DFT results

Formula & Space group & Case & Theory & Remark & ΔH$_{f}$ [eV atom⁻¹] \\
\hline
tetragonal Fe$_{2}$Ga$_{5}$InY$_{8}$ & I4/mmm & - & PET-OMat-S (machine-learned potential) & - & -0.40 \\
tetragonal PdRu$_{3}$Zr$_{8}$ & P4/mmm & - & PBEsol & - & -0.43 \\
tetragonal GeSc$_{2}$Te$_{4}$ & I-4m2 & - & PBEsol & - & -0.82 \\
Ba2CuBr6 & I4/mmm & - & SevenNet-0 (machine-learned potential) & - & -1.65 \\
tetragonal Ca$_{2}$CrO$_{4}$ & I4/mmm & FM ordering & PBEsol & - & -2.68 \\
monoclinic BrCClY$_{2}$ & Cm & ordered, space group Cm & rev-vdW-DF2 & - & -1.64 \\
trigonal Cl$_{6}$CsMnY & P-31m & - & BEEF-vdW & doubtful: it includes the strain energy of another functional's geometry & -1.97 \\
monoclinic K$_{2}$O$_{5}$Sn$_{2}$ & C2/m & - & LDA & doubtful: it includes the strain energy of another functional's geometry & -1.78 \\
orthorhombic CuNi$_{3}$Pt$_{6}$Ru$_{6}$ & Fmm2 & - & BEEF-vdW & doubtful: it includes the strain energy of another functional's geometry & 0.11 \\
MgSc2Te4 & R-3m & - & r²SCAN+D3(BJ) & - & -1.28 \\
tetragonal BFeY & P4/nmm & - & PET-OMat-S (machine-learned potential) & - & -0.38 \\
orthorhombic GeMg$_{3}$S$_{2}$Se$_{2}$ & Cmmm & - & HSE06 & doubtful: it includes the strain energy of another functional's geometry & -1.10 \\
Sn2SiGeO8 & I-4m2 & - & r2SCAN & - & -2.02 \\
CoPtNi3Al3 & P4mm & - & HSE06 & - & -0.51 \\
orthorhombic Cr$_{2}$N$_{5}$Nb$_{2}$W & Imm2 & - & MACE-MPA-0 (machine-learned potential) & - & -0.54 \\
orthorhombic ordered Cd$_{0.25}$Mg$_{0.75}$O & Pmm2 & - & r2SCAN & - & -2.45 \\
tetragonal CoRh$_{2}$Sn & I4/mmm & - & HSE06 & doubtful: it includes the strain energy of another functional's geometry & -0.56 \\
trigonal MoN$_{4}$Ru$_{2}$V & P-3m1 & - & SevenNet-0 (machine-learned potential) & - & 0.05 \\
Sr3Bi2 & P-3m1 & - & PET-MAD-S 1.6 (machine-learned potential) & - & -1.10 \\
Ni8Bi2P & Immm & - & HSE06 & - & -0.08 \\
rhombohedral NiPt$_{3}$S$_{8}$ & R-3m & - & LDA & doubtful: it includes the strain energy of another functional's geometry & -0.52 \\
Rb2CuRhF6 & Fm-3m & - & PBEsol & - & -2.02 \\
tetragonal C$_{2}$Co$_{4}$IrRuSc$_{2}$ & I4/mmm & - & r2SCAN & - & -0.29 \\
Zr2AuAl & I4/mmm & - & HSE06 & doubtful: it includes the strain energy of another functional's geometry & -0.50 \\